Computed values

transition-state theory on rev-vdW-DF2//r2SCAN+rVV10 gives the reaction O-H* + SiI4 → O-SiI3* + HI (first ligand exchange) on low-cristobalite SiO$_{2}$(101) carrying 4.9 single (Q³) SiOH groups per 100 Å² (1.63 nm² supercell) (remark: r2SCAN+rVV10 missed its lab check on barriers) a log_10 r for barrier crossing from the gas phase (r in s⁻¹ per unoccupied site, p = 1 Torr, T = 100 °C) of -7.5, a log_10 r for barrier crossing from the gas phase (r in s⁻¹ per unoccupied site, p = 1 Torr, T = 200 °C) of -6.1, a log_10 r for barrier crossing from the gas phase (r in s⁻¹ per unoccupied site, p = 1 Torr, T = 300 °C) of -5.1, a log_10 r for barrier crossing from the gas phase (r in s⁻¹ per unoccupied site, p = 1 Torr, T = 400 °C) of -4.5, a lg(k/s⁻¹) for passage over the barrier from the adsorbed state at 100 °C of -1.9 and a lg(k/s⁻¹) for passage over the barrier from the adsorbed state at 200 °C of 1.0.